First-principles data

1. SnZn2Au3Sc3 (space group Amm2, #38): DFT (r2SCAN) (remark: doubtful: the cell and its end members may not have kept one structure) mixing energy relative to ScAuSn and ScAuZn in the P-62m structure -37.31 meV per atom